DFT results

Formula  Symmetry  Functional  Remark  ΔHf [eV per atom]
InBN2  P3m1  MACE-MPA-0 (machine-learned potential)  doubtful: it includes the strain energy of another functional's geometry  0.5